Simulation summary

oxidation of the Ge-Ge bond in the Ge(GeH₃)(SiH₃)(OH)-GeH₃ cluster (a model for SiGe) by CH3C(O)OOH in aqueous medium, 3 further explicit waters, etchant at 1 mol/L, one-step oxidation
functional: LC-ωPBE-D3(BJ)/SMD//B3LYP-D4
remark: this method missed its lab check
ΔGTS relative to separated reactants, 2 Ge-O bond formations, Ge-Ge scission, O-O scission and H transfer, 25 °C: 140.3 kJ mol⁻¹